{"compound": "native oxide of molybdenum, modeled as amorphous MoO3 with 4.1 OH per nm²", "system": "bis(cyclopentadienyl)dimethylhafnium adsorbed, 1.46 nm² cell", "method": "HSE06-D3(BJ)//r2SCAN+rVV10", "remark": "not checked against measurements; one patch of a glass that a learned potential made", "E_ads of the molecule (negative = bound) [eV]": -0.95}
{"compound": "an extra Cu atom in amorphous GeS2", "system": "mean over cells' lowest sites", "method": "DD-PBE0 on r2SCAN geometries", "remark": "not checked against measurements; a learned potential made the glass; the guest binds to a flaw of the glass in some cells; a charge between them is left out, as it didn't stay on the guest", "(-/+) CTL above the VBM [eV]": 1.26}
{"compound": "tetragonal (P42/nmc) Hf0.5Zr0.5O2 with Y on 6.25% of the cation sites and compensating vacancies on 1.56% of the O sites", "system": "clamped to the polar phase's (111) plane at +3% biaxial strain, in its own lowest orientation, one quasi-random Hf15Zr15Y2O63 cell", "method": "r2SCAN+rVV10", "remark": "this method missed its lab check; the tetragonal cell is distorted, and is tetragonal only on average", "⟨ε^S⟩, static relative permittivity": 39.7, "static ε_zz at fixed strain, z along the film normal and the fourfold axis at about 55° to z": 25.1, "lowest eigenvalue of the clamped static dielectric tensor": 19.9, "intermediate principal value of the clamped static dielectric tensor": 35.9, "largest principal static ε_r at constant strain": 63.2}
{"compound": "Pca2₁ ZrO2 with La on 6.25% and W on 3.12% of the cation sites", "system": "stress-free, one quasi-random Zr29La2WO64 cell, single domain, axis 1 the long one and 3 along the polarization as counted from fluorite", "method": "r2SCAN", "remark": "not checked against measurements", "piezoelectric coefficient e33 [C m⁻²]": -1.68, "piezoelectric coefficient e31 [C m⁻²]": -2.45, "piezoelectric coefficient e32 [C m⁻²]": -1.99, "piezoelectric coefficient e15 [C m⁻²]": -0.39, "piezoelectric coefficient e24 [C m⁻²]": 0.66}
{"compound": "elemental silicon (Si)", "system": "Cd_Si defect, charge 0, spin 1, about C3v symmetry, nucleus: Si with 3 Si at 2.33 Å and 1 Cd at 2.47 Å, 4.18 Å from the atom with the most spin", "method": "DD-PBE0 on HSE06 geometries", "remark": "the ground state is unsure", "∫(ρ↑ − ρ↓) dV over the atom's Voronoi cell [electrons]": 0.012}
{"compound": "gas-phase dissociation GeHMe2⁺ → GeMe2⁺ + H", "method": "ωB97M-V//ωB97X-D3(BJ)", "remark": "not checked against measurements", "D(0 K) [eV]": 3.38}
{"compound": "aluminium nitride (AlN)", "system": "B_i defect, charge +3, no free-carrier scattering, averaged over directions", "method": "PBEsol (partly with r2SCAN force constants) + T-matrix and Boltzmann transport", "remark": "the same calculation in r2SCAN missed its lab check on dopants that give free carriers; the defect's scattering is probably a little low; from a small supercell, whose images affect the defect strongly", "defect density required to reduce the lattice thermal conductivity by 10% at 300 K [cm^-3]": 3.6e+18, "defect density required to reduce the lattice thermal conductivity by 50% at 300 K [cm^-3]": 4.9e+19}
{"compound": "gallium monoarsenide (GaAs)", "system": "Mg_Ga defect, charge -1, no free-carrier scattering", "method": "r2SCAN + T-matrix and Boltzmann transport", "remark": "this method missed its lab check on dopants that give free carriers; the defect's scattering is probably a little low", "defect density required to reduce the lattice thermal conductivity by 10% at 300 K [cm^-3]": 2.7e+19, "defect density required to reduce the lattice thermal conductivity by 50% at 300 K [cm^-3]": 3.9e+20}
{"compound": "clean monoclinic ZrO2(-111) substrate after HCOOH adsorption", "system": "coverage 0.75 per nm², reacted: split into CHO2 (on Zr) and H (on O), 1 O-H bond opened", "method": "ωB97M-V//r2SCAN+rVV10", "remark": "other products may be lower", "energy change on reactive adsorption of the gas-phase molecule (negative if exothermic) [eV]": -2.84}
{"compound": "amorphous Al2O3 with 7.2 OH/nm²", "system": "tricarbonyl(cycloheptatriene)molybdenum adsorbed on a full inhibitor layer of acetylacetone (enol) (bound by Hacac + OH* → C5H7O2* + H2O; 3.6 per nm²), 1.11 nm² cell", "method": "HSE06-D3(BJ)//r2SCAN+rVV10", "remark": "not checked against measurements; one patch of a glass that a learned potential made; the slab has a lower form", "E_ads of the molecule (negative = bound) [eV]": -0.71}
{"compound": "HCHO adsorbed on the Si-terminated Mo5Si3(110) surface", "method": "detailed balance with unit sticking on r2SCAN+rVV10//rev-vdW-DF2", "remark": "the same calculation in rev-vdW-DF2 missed its lab check on binding energies", "log10(k_d/s⁻¹) for desorption at 200 °C": -3.7, "log10(k_d/s⁻¹) for desorption at 300 °C": 0.0, "log10(k_d/s⁻¹) for desorption at 400 °C": 2.6}
{"compound": "interstitial O at the asymmetric 77° grain boundary (9 -5 -4 -3)/(-3 8 -5 -7) in hcp Ru", "system": "site ranked 3 of 116 from the most stable by a learned potential, 1.09 solute atoms per nm²", "method": "RPBE", "remark": "not checked against measurements", "segregation energy E_seg, referenced to the lowest-energy site in bulk Ru (negative means segregation is favorable) [eV]": -2.15}
{"compound": "α-cristobalite SiO2(101) surface with 4.9 single silanol groups per nm²", "system": "C atom (in C2H6In; bonded to 3 H and In; one of 2 alike) of the adsorbed product of the step O-H* + InMe3 → O-InMe2* + CH4, coverage 0.61 per nm²", "method": "r2SCAN ΔSCF on r2SCAN+rVV10 geometries", "remark": "not checked against measurements; the product may have lower forms", "shift in carbon 1s binding energy from that of carbon bonded to 3 H and In in trimethylindium vapour [eV]": -0.03, "initial-state part of the C 1s shift (relative to C bonded to 3 H and In in gaseous InMe3) [eV]": 0.57, "final-state (screening) part of the C 1s shift (relative to C bonded to 3 H and In in gaseous InMe3) [eV]": -0.60}
{"compound": "a free-standing (100) film of 6 cation layers cut from non-polar orthorhombic (Pbcn) Hf0.5Zr0.5O2", "system": "indexed on a 4.9 × 5.7 × 5.2 Å cell, Hf and Zr in alternate planes, with 1 H2O taken up on each face per 30 Å² cell", "method": "r2SCAN+rVV10", "remark": "not checked against measurements", "cation layer 1–2 spacing change vs. bulk (layer 1 at surface, avg. of both sides) [%]": 0.9, "cation layer 2–3 spacing change vs. bulk (layer 1 at surface, avg. of both sides) [%]": 0.0, "cation layer 3–4 spacing change vs. bulk (layer 1 at surface, avg. of both sides) [%]": 0.1}
{"compound": "the reaction CCO* → CO* + C* on Co(0001)", "method": "RPBE//rev-vdW-DF2", "energy barrier for the surface reaction from the adsorbed initial state [eV]": 0.88}
{"compound": "MgO", "space_group": "Fm-3m", "system": "P on O's site, charge 0, spin 1/2, about D3d symmetry, nucleus: O with 6 Mg at 2.09 to 2.18 Å, 3.01 Å from the atom with the most spin, mean of 6 alike", "method": "HSE06", "N_p↑ − N_p↓ in the atom's PAW sphere [electrons]": 0.033}
{"compound": "gas-phase dissociative electron attachment e⁻ + ZnMe(nBu) → ZnMe⁻ + nBu", "method": "PBE0-D3(BJ)//ωB97X-D3(BJ)", "remark": "not checked against measurements", "thermochemical reaction threshold ΔE(0 K) [eV]": 2.04}
{"compound": "CH3NCH2 adsorbed on Si-terminated tetragonal WSi2(112)", "method": "detailed balance with unit sticking on r2SCAN+rVV10//rev-vdW-DF2", "remark": "the same calculation in rev-vdW-DF2 missed its lab check on binding energies; the surface itself rearranges", "log10(k_d/s⁻¹) for desorption at 200 °C": -1.3, "log10(k_d/s⁻¹) for desorption at 300 °C": 2.0, "log10(k_d/s⁻¹) for desorption at 400 °C": 4.3}
{"compound": "Cu2O(100) with 5.6 bridging OH per nm² (a model of copper's native oxide)", "system": "HfCl4 adsorbed on a full inhibitor layer of 3-hexyne (bound by hexyne + H* → C6H11*; 2.8 per nm²), less one molecule per cell,, 1.43 nm² cell", "method": "HSE06-D3(BJ)//r2SCAN+rVV10", "remark": "not checked against measurements; includes a rearrangement of the surface", "E_ads of the molecule (negative = bound) [eV]": -1.20}
{"compound": "amorphous In-Ga-Zn oxide (In:Ga:Zn = 2:3:1)", "system": "Ga atom (neighbours O at 1.82, 1.84, 1.86 and 1.89 Å; nearest metal Zn at 2.87 Å; 2.94 Å from the defect) at interstitial H (charge +1; as a hydroxyl; nearest metals Ga at 2.4 Å, Ga at 2.7 Å, In at 2.7 Å, Zn at 2.8 Å and Ga at 2.9 Å)", "method": "LAK on r2SCAN geometries", "remark": "such values missed their lab check; a learned potential made the glass", "nuclear quadrupole coupling constant C_Q of ⁷¹Ga [MHz]": 18.4, "quadrupole asymmetry parameter η": 0.77}
{"compound": "2H-tungsten(IV) selenide", "space_group": "P63/mmc", "system": "Fe_W defect", "method": "r2SCAN+rVV10 with HSE06 band edges", "remark": "a further charge may be stable; a charge may not be stable; this method missed its lab check", "lowest thermodynamically stable charge state [e]": -3}
{"compound": "B_Ta in a-Ta4N5", "system": "mean over sites", "method": "r2SCAN", "remark": "not checked against measurements; a learned potential made the glass; some hops differ from the host atom's; only 2 sites gave a value; sites were chosen for an easy hop of the host's atom", "dopant–vacancy pair binding energy, adjacent Ta vacancy, positive if attractive [eV]": -0.14, "excess activation energy of vacancy-mediated hopping over Ta's own (hop barrier difference less vacancy binding) [eV]": -0.18}
{"compound": "AlI on Al/Rh-terminated RhAl(110)", "method": "RPBE//rev-vdW-DF2", "remark": "the same calculation in rev-vdW-DF2 missed its lab check", "adsorption energy E_ads (negative = bound) [eV]": -2.69, "formation energy w.r.t. Al(s) + HI(g) + H2(g) [eV]": -2.29}
{"compound": "Mo", "space_group": "Im-3m", "system": "free-standing 0.94 nm diameter [111] nanowire, 12 atoms per repeat, 300 K, current along the wire", "method": "PBEsol + non-self-consistent spin-orbit coupling on rescaled r2SCAN geometries", "remark": "not checked against measurements; functionals differ widely on its moments; the k-mesh may miscount a channel", "ballistic conductance [G₀]": 10.7, "Sharvin conductance per unit area [×10¹⁵ S/m²]": 1.22, "specific ballistic conductance (G/A) divided by its bulk value": 0.951, "ratio of electrical conductivity to that of the bulk for a common constant relaxation time": 0.541}
{"compound": "pair of neutral Ne and Cr atoms in vacuum", "system": "lowest electronic state found, classical scattering by the repulsive part of the potential, by centre-of-mass energy", "method": "scalar-relativistic MP2", "remark": "not checked against measurements", "cross section for momentum transfer at an energy of 100 eV [Å²]": 2.59, "cross section for momentum transfer at an energy of 300 eV [Å²]": 1.36, "cross section for momentum transfer at an energy of 1000 eV [Å²]": 0.654, "cross section for momentum transfer at an energy of 3000 eV [Å²]": 0.290}
{"compound": "(100)-oriented Si0.5Ge0.5 with a 2×1 surface whose dimer atoms each carry one H", "system": "etch step (*Ge)(*GeH)(*Si)SiH + H(g) → (*Ge)(*GeH)SiH2 + *Si• (H• breaking the Si-Si back bond), at a site with one Si that starts bonded to H at 1.49, Si at 2.36, Ge at 2.40 and Ge at 2.45 Å, whose 2.36 Å bond breaks, 1.22 nm² cell", "method": "r2SCAN+rVV10", "remark": "this method missed its lab check on barriers; no saddle was found; one random arrangement of the alloy; semilocal DFT tends to lower or remove radicals' barriers", "activation energy E_a referenced to the path's starting point [eV]": 0.00}
{"compound": "elementary step SiFI3* → SiI3* + F* on the Ni-terminated (100) surface of δ-Ni2Si (axes b < a < c)", "method": "rev-vdW-DF2", "remark": "this method missed its lab check; only an estimate, as no saddle converged; further bonds break past the saddle", "energy barrier for the surface reaction from the adsorbed initial state [eV]": 0.43, "apparent activation energy relative to the gas-phase reactant [eV]": -1.37}
{"compound": "gas-phase dissociation GeMe3(NCO) → GeMe3 + NCO", "method": "B2GP-PLYP-D3(BJ)//ωB97X-D3(BJ)", "remark": "not checked against measurements", "ΔE_diss(0 K) [eV]": 4.69}
{"compound": "gaseous In(OH)", "system": "name: hydroxoindium", "method": "r2SCAN-D4//ωB97X-D3(BJ)", "remark": "not checked against measurements; more diffuse functions might bind the anion more", "adiabatic EA [eV]": 0.21, "first VDE of the corresponding monoanion [eV]": 0.27}
{"compound": "gaseous IrCp(CNMe)", "system": "name: (cyclopentadienyl)(methyl isocyanide)iridium", "method": "ωB97M-V//ωB97X-D3(BJ)", "remark": "a ground state's spin is unsure", "Ir(5d) character of the hole left by vertical ionisation [%]": 34, "C(2p) character of the hole left by vertical ionisation [%]": 32, "Ir(6s) character of the hole left by vertical ionisation [%]": 25, "vacated-MO fraction outside the free atoms' occupied AO shells (vertical ionization) [%]": 5, "r.m.s. radius of the orbital that loses an electron on vertical ionisation [Å]": 1.9}
{"compound": "SiH2I2* → SiHI2* + H* on Si-terminated tetragonal MoSi2(112) with 16.9 preadsorbed Si atoms/nm²", "system": "1.24 nm² cell", "method": "harmonic transition-state theory on r2SCAN+rVV10//rev-vdW-DF2", "remark": "the same calculation in rev-vdW-DF2 missed its lab check on clean surfaces' barriers; the layer has a lower arrangement that the search missed; the surface itself rearranges; counts from the reactant's rearranged layer; a lower path, on which other bonds change too, may exist", "log10 of the reaction probability per gas-surface collision at 300 °C": -1.4}
{"compound": "pristine TiN(100)", "system": "reaction [C2H5O]* + MoO2Cl2 → Cl* + [C2H5O]MoO2Cl at a full inhibitor layer of ethanol (bound by EtOH → C2H5O* + ½ H2; 6.7 per nm²), 1.78 nm² cell, gas at 10 Pa", "method": "transition-state theory on r2SCAN+rVV10", "remark": "not checked against measurements; its electronic state is in doubt; the adsorbed precursor is ionized, so this holds only at about one per cell; with estimated vibrations", "log₁₀ of the net reaction rate per surface site (s⁻¹) at 250 °C, side reactions ignored": -9.5, "log₁₀ of the net reaction rate per surface site (s⁻¹) at 400 °C, side reactions ignored": -7.9, "log₁₀ of the net reaction rate per surface site (s⁻¹) at 550 °C, side reactions ignored": -6.8}